crystal  symmetry  case  method  remark  result
ordered YAs₀.₇₅Sb₀.₂₅  Cmmm, No. 65  S atom occupying an As lattice site (site 1 of 2), 1 of 12 replaced  r²SCAN+SOC  -  DOS near EF (about ±0.4 eV) 0.123 states/eV per atom
(010)-oriented BiIn₃S₆ surface  P2₁/m, No. 11  5.8 Å thin film  HISS+SOC  -  computed Eg^dir 1.828 eV
Mo3B2  P4/mbm  Mg substituting for Mo (6-fold site), 8.33% Mg  LAK  -  DOS near EF (about ±0.4 eV) 0.417 states/eV per atom
MoRu₃Al₂  P4/mmm, No. 123  -  PET-OMAD-S (machine-learned potential)  -  softest optical mode frequency at q = 0 (negative if unstable) 121.5 cm^-1
Mg₃AuAg₂  -  (101) surface slab, t_film ≈ 9 Å, surface ∥ parent {310}_cubic, outermost Ag → Cd  DFT-HSE06  -  DOS near EF (about ±0.2 eV) 0.344 states/eV per atom
ordered GeS₀.₃₇₅Se₀.₃₇₅Te₀.₂₅  Cm, No. 8  isolated sheet, thickness 1 layer  r²SCAN+SOC  doubtful  valence band maximum below the vacuum level 4.7 eV
V₈Ni  I4/mmm, No. 139  neutral O interstitial, in the vanadium-rich limit, using a cell of 27 atoms  DFT-HSE06  doubtful: it includes the strain energy of another functional's geometry  E_form -4.0 eV
Mg2Zn3Se2Te3  R3m  (11-20) surface, 8.5 Å film  HISS+SOC  -  computed Eg 2.9 eV
MgZn₅SSe₅  Cm, No. 8  Sb atom occupying a Zn lattice site (site 1 of 5), 1 of 15 replaced  DFT-HSE06  -  substitution energy E_sub 3.3 eV
HfTa₂WC₄  R3m, No. 160  -  DFT-r2SCAN  -  a-axis lattice constant 3.162 Å; unit-cell parameter c 62.04 Å
MoInO4  P21/c  -  TASK  -  magnetic moment per atom 0.2 μB/atom
HfPdSi  Pnma  neutral Pd interstitial, 24-atom cell  DFT-r2SCAN  -  largest host-atom relaxation distance 0.433 Å
(100)-oriented SrGaN surface  P4/nmm, No. 129  7.5 Å thin film  WC  doubtful: it includes the strain energy of another functional's geometry  surface formation energy 1.0 J/m2
LuNi  -  (010) surface slab, approx. thickness 8 Å, La instead of the outermost Lu  DFT-r2SCAN  -  work function Φ 2.8 eV
Sc₄Pb₅Ge₃  Cm, No. 8  -  BLYP  doubtful: it includes the strain energy of another functional's geometry  E_f -0.1 eV/atom
Y₃Al  Pm3̄m, No. 221  -  HSE12s  -  computed Eg 0.0 eV